{"compound": "Ge3Si3N8", "space_group": "P-6", "system": "O substituting for N (next to 3 Ge), 6.25% O", "method": "LDA", "remark": "doubtful", "net magnetic moment of the simulation cell (spin only) [μB]": 0.000, "max. atomic spin moment ms [μB]": 0.000}
{"compound": "Cs2HgS2", "space_group": "P21/c, monoclinic", "system": "Ag_Hg, on 1 of 6 sublattice sites", "method": "LDA", "net magnetic moment of the simulation cell (spin only) [μB]": 0.998, "max. atomic spin moment ms [μB]": 0.317}
{"compound": "AlN", "space_group": "F-43m, cubic", "system": "V_N⁰, 54-atom supercell", "method": "r2SCAN", "net magnetic moment of the simulation cell (spin only) [μB]": 1, "max. atomic spin moment ms [μB]": 0.017}
{"compound": "PbSb2O6-type CaSb2O6", "space_group": "P-31m, trigonal", "system": "N_O, doped with 16.7% nitrogen", "method": "PBE", "net magnetic moment of the simulation cell (spin only) [μB]": 1, "max. atomic spin moment ms [μB]": 0.675}
{"compound": "H4MnO2Cl2", "space_group": "C2/m", "system": "S substituting for Cl, 1 in 8", "method": "PBEsol+U", "remark": "not the ground state", "net magnetic moment of the simulation cell (spin only) [μB]": 19, "max. atomic spin moment ms [μB]": 4.660}
{"compound": "eulytite (Bi4Si3O12)", "system": "V_Bi⁰, 38-atom supercell", "method": "PBEsol", "remark": "doubtful", "net magnetic moment of the simulation cell (spin only) [μB]": 0.229, "max. atomic spin moment ms [μB]": 0.010}
{"compound": "cubic CsMnF3", "space_group": "Pm-3m, cubic", "system": "Cu_Mn, on 1 of 6 sublattice sites", "method": "PBEsol", "net magnetic moment of the simulation cell (spin only) [μB]": 4, "max. atomic spin moment ms [μB]": 4.055}
{"compound": "YAl2N3", "space_group": "P-3m1, trigonal", "system": "V_Y⁰, 24-atom supercell", "method": "PBEsol", "remark": "doubtful: the moment doesn't fit the electron count, so bands are partly filled on this k-mesh", "net magnetic moment of the simulation cell (spin only) [μB]": 2.395, "max. atomic spin moment ms [μB]": 0.175}